DFT results

GGA-PBEsol predicts that a (001) film of BaY3Ru (about 13 Å thick (on the ordered crystal's own axes), with La for the outermost Ba) has a magnetic moment per atom of 0.19 μB/atom.
TASK gives As₂CoMg₂O₈ in P-1, No. 2 a magnetic moment per atom of 0.23 μB/atom.